## B2MnO6Ti (#148), neutral hydrogen interstitial defect (H(i)), cell size N_atoms = 40
PBEsol+U results
net spin magnetisation per cell: 21 μB
maximum atom-resolved spin moment: 4.625 μB

## Al4As7Ga3 (#44), substitutional selenium impurity at the arsenic site (SeAs) (site 2 of 4), 1/14 substitution
DFT-HSE06 results
calculated widest band gap in the vicinity of the Fermi level: 1.757 eV
calculated highest occupied to lowest unoccupied eigenvalue gap: 0.000 eV

## Al4Ir2NiPt (#99)
MACE-MPA-0 (machine-learned potential) results
enthalpy of formation: -0.87 eV/atom

## Ga2Pt4Sr (#136), (001)-oriented surface, 4.0 Å thick film
MACE-MPA-0 (machine-learned potential) results
surface energy: 1.17 J m⁻²

## Ge3Ir4La2Nb (#115), neutral lanthanum vacancy (VLa), cell size N_atoms = 30
DFT-r2SCAN results
avg. 1NN radial relaxation around the defect (+ outward, − inward): -0.019 Å
greatest distance moved by any host atom: 0.093 Å

## Y4Ru3Ni, (100) film, about 7 Å thick ({110} on the underlying cubic axes), with Pt for the outermost Ni
DFT-HSE06 results
DOS within ~0.2 eV of E_F: 0.710 states/eV per atom

## CaGe2MnRu (#119)
PET-OMat-S (machine-learned potential) results
elastic tensor component C44: 50.49 GPa
Poisson's ratio ν_H in the Hill approximation: 0.281
speed of sound (longitudinal, polycrystalline): 4.880 km/s
v_t (polycrystal): 2.693 km/s
Debye temperature from elastic wave velocities: 340.5 K

## NiSiO3 (C2/c)
r2SCAN+rVV10 results
volume: 10.5 Å^3/atom

## C2Mg (#136), substitutional copper impurity at the magnesium site (CuMg), 1/16 substitution
DFT-HSE06 results
calculated widest band gap in the vicinity of the Fermi level: 2.683 eV
calculated highest occupied to lowest unoccupied eigenvalue gap: 2.683 eV
net spin magnetisation per cell: 1 μB
maximum atom-resolved spin moment: 0.626 μB

## La2PdSi3 (#69), substitutional yttrium impurity at the lanthanum site (YLa) (next to 4 Pd and 8 Si), 1/8 substitution
DFT-r2SCAN results
DOS within ~0.4 eV of E_F: 0.420 states/eV per atom

## BaBiO6Pt (#149), neutral hydrogen interstitial defect (H(i)), cell size N_atoms = 27
DFT-r2SCAN results
DOS within ~0.4 eV of E_F: 0.556 states/eV per atom

## S4Se4TaW3 (#8), substitutional antimony impurity at the selenium site (SbSe) (site 4 of 4), 1/8 substitution
r2SCAN+D3(BJ) results
DOS within ~0.4 eV of E_F: 0.231 states/eV per atom